Simulation summary

quartz (silicon dioxide) (P3_221), pair made of carbon substituting for oxygen and tin substituting for silicon, charge +1, spin 1/2, about C1 symmetry, nucleus: O with 1 C at 1.36 Å and 1 Si at 1.68 Å, 1.36 Å from the atom with the most spin by r2SCAN on HSE06 geometries (remark: this charge is never the stable one; in a test radical the isotropic part was over 25% off the all-electron value) -> ¹⁷O isotropic hyperfine coupling constant -19.2 MHz, A_dip(¹⁷O) (A∥ = A_iso + 2A_dip) -18.3 MHz